Simulation summary

According to PBE0-D3(BJ) on r²SCAN+rVV10 geometries, one NO molecule in amorphous As2Se3 (at one cell's lowest site, centred 2.76 Å from the nearest atom of the undisturbed glass, closest contact N to Se 2.90 Å) (remark: not checked against measurements; a learned potential made the glass; the search can miss sites where the gas takes an electron or reacts) has an insertion energy (from the gas phase, negative when bound) of -0.23 eV. According to RPBE on r²SCAN geometries, the Ni_{Zr} defect in ZrSi₂ (space group Cmcm, #63) (chemical potentials bounded by the elemental phases or spontaneous vacancy formation, competing compounds not considered) (remark: not checked against measurements) has a Ni impurity formation energy in the Zr-rich limit, referenced to bulk Ni of 2.39 eV and a Ni impurity formation energy in the Si-rich limit, referenced to bulk Ni of 0.73 eV. According to optB86b-vdW on r²SCAN geometries, the Bi_{Zr} defect in ZrC (space group Fm3̄m, #225) (remark: not checked against measurements) has a dissolution energy of Bi with elemental bulk Bi and Zr as reference states of 7.71 eV. At the r2SCAN level, an excess B atom in non-crystalline Ti₄₂C₁₇N₄₁ (starting positions at the largest voids, after relaxation, mean over sites) (remark: not checked against measurements; a learned potential made the glass) shows a solution energy with bulk boron as the reference state of -0.06 eV. According to r2SCAN, the Ptᵢ defect in Mo₂C (space group Pbcn, #60) (remark: not checked against measurements; a lower, disordered structure isn't counted) has an E_sol(Pt) vs. bulk Pt of 5.41 eV. At the RPBE on r²SCAN geometries level, the In_{Zr} defect in ZrN (space group Fm3̄m, #225) (chemical potentials bounded by the elemental phases or spontaneous vacancy formation, competing compounds not considered) (remark: not checked against measurements) shows an In impurity formation energy in the Zr-rich limit, referenced to bulk In of 4.70 eV and an In impurity formation energy in the N-rich limit, referenced to bulk In of 2.73 eV. At the r2SCAN level, the Nb_{Co} defect in CoSi₂ (space group Fm3̄m, #225) (chemical potentials bounded by the elemental phases or spontaneous vacancy formation, competing compounds not considered) (remark: not checked against measurements) shows a Nb impurity formation energy in the Co-rich limit, referenced to bulk Nb of 2.64 eV and a Nb impurity formation energy in the Si-rich limit, referenced to bulk Nb of 1.41 eV. According to r2SCAN, the K_{Ta} defect in Ta₂N (space group P3̄1m, #162) (chemical potentials bounded by the elemental phases or spontaneous vacancy formation, competing compounds not considered) (remark: not checked against measurements) has a K impurity formation energy in the Ta-rich limit, referenced to bulk K of 5.39 eV and a K impurity formation energy in the N-rich limit, referenced to bulk K of 3.85 eV. At the r2SCAN level, Ga on Ti's site in TiB2 (space group P6/mmm) (rich limits set by the pure elements or spontaneous vacancies, ignoring other compounds) (remark: not checked against measurements; may not be converged with the cell's size) shows a Ga impurity formation energy in the Ti-rich limit, referenced to bulk Ga of 5.62 eV and a Ga impurity formation energy in the B-rich limit, referenced to bulk Ga of 2.25 eV. At the optB86b-vdW on r²SCAN geometries level, the Bi_{Ti} defect in TiSi (space group Pnma, #62) (chemical potentials bounded by the elemental phases or spontaneous vacancy formation, competing compounds not considered) (remark: not checked against measurements) shows a Bi impurity formation energy in the Ti-rich limit, referenced to bulk Bi of 5.59 eV and a Bi impurity formation energy in the Si-rich limit, referenced to bulk Bi of 4.04 eV. At the r2SCAN level, the Re_{Ti} defect in TiAl₃ (space group I4/mmm, #139) (chemical potentials bounded by the elemental phases or spontaneous vacancy formation, competing compounds not considered) (remark: not checked against measurements) shows a Re impurity formation energy in the Ti-rich limit, referenced to bulk Re of 0.46 eV and a Re impurity formation energy in the Al-rich limit, referenced to bulk Re of -1.28 eV. According to RPBE on r²SCAN geometries, the Rh_{Ta} defect in TaN (space group P6̄m2, #187) (remark: not checked against measurements) has a dissolution energy of Rh with elemental bulk Rh and Ta as reference states of 3.35 eV. According to RPBE on r²SCAN geometries, Cu on Rh's site in RhAl (space group Pm-3m) (rich limits set by the pure elements or spontaneous vacancies, ignoring other compounds) (remark: not checked against measurements) has a Cu impurity formation energy in the Rh-rich limit, referenced to bulk Cu of 1.75 eV and a Cu impurity formation energy in the Al-rich limit, referenced to bulk Cu of 0.16 eV. At the PBEsol on r²SCAN geometries level, the Ag_{Rh} defect in RhSi (space group Pnma, #62) (chemical potentials bounded by the elemental phases or spontaneous vacancy formation, competing compounds not considered) (remark: not checked against measurements) shows an Ag impurity formation energy in the Rh-rich limit, referenced to bulk Ag of 2.21 eV and an Ag impurity formation energy in the Si-rich limit, referenced to bulk Ag of 0.44 eV. At the PBEsol on r²SCAN geometries level, Ca on Ta's site in TaB2 (space group P6/mmm) (remark: not checked against measurements) shows a dissolution energy of Ca with elemental bulk Ca and Ta as reference states of 0.34 eV. At the r2SCAN level, the Beᵢ defect in NiSi₂ (space group Fm3̄m, #225) (remark: not checked against measurements) shows an E_sol(Be) vs. bulk Be of 2.89 eV.